{"formula": "m-HfO2", "case": "N_O-Sc_Hf complex, charge -1, spin 1/2, on the O site with 4 Hf at a mean 2.20 Å, about C1 symmetry", "xc": "HSE06", "remark": "this charge is never the stable one", "net spin on all the Hf atoms [electrons]": -0.01, "net spin on all the N atoms [electrons]": 0.80, "net spin on all the O atoms [electrons]": 0.18, "net spin on all the Sc atoms [electrons]": 0.03}